Simulation summary

crystal; symmetry; case; method; remark; result
MnFePtNi; R3m; -; PBEsol; "not the ground state; doubtful: the average over energy may be far from the value at the Fermi level itself, and can even change the other way"; DOS near EF (about ±0.4 eV) 1.117 states/eV per atom
ScSbTe3; -; 2D sheet, parallel bilayer, Te-on-Sb stacking; HSE06; doubtful: the step to a band edge, which was taken from another method's bands, may not hold here; calculated direct gap Eg,dir 0.319 eV
VHfSiGe; Pmm2; -; PBEsol; -; "mass per unit volume 8.709 g cm⁻³; ⟨dNN⟩ 2.621 Å; cell parameter a 3.299 Å; cell length b 4.003 Å; lattice constant c 4.768 Å; average distance between Hf and its 10 nearest neighbours 2.798 Å"
HfSTe; -; 2D sheet, parallel bilayer, Te-on-S stacking; LDA (VWN); -; calculated band-gap energy 0.0 eV
W2ZrHfN4; P-6m2; m/n superlattice, m = 1, n = 1; PBEsol; -; "mass per unit volume 13.24 g cm⁻³; ⟨dNN⟩ 2.191 Å; cell parameter a 2.925 Å; lattice constant c 11.74 Å; average distance between Hf and its 6 nearest neighbours 2.314 Å; average distance between Zr and its 6 nearest neighbours 2.354 Å"
MgLiNaGeO4; Cm; m/n superlattice, m = 1, n = 1; PBEsol; -; volume 10 A^3/atom
TiHfSe2TeS; P3m1; m/n superlattice, m = 2, n = 2; r2SCAN+D3(BJ); doubtful; DOS near EF (about ±0.4 eV) 0.215 states/eV per atom
tungsten disulphide; -; 2D sheet; LDA; -; E_vac − E_VBM 5.9 eV
Sc2ZrAs2SeS; Pmm2; 2 + 2 superlattice; r2SCAN; doubtful: it includes the strain energy of another functional's geometry; formation enthalpy -1.5 eV atom⁻¹
tin(IV) sulfide; -; 2D sheet; HSE06; -; E_vac − E_VBM 7.4 eV
Mo2TeSSe2; R3m; m/n superlattice, m = 1, n = 1; PBE+D3(BJ); -; "C33 59.45 GPa; C44 22.45 GPa; Hill-averaged Poisson ratio 0.210"
NbTaY2O8; P2; m/n superlattice, m = 1, n = 1; PBEsol; -; "average distance between Ta and its 6 nearest neighbours 2.019 Å; average distance between Nb and its 6 nearest neighbours 2.022 Å"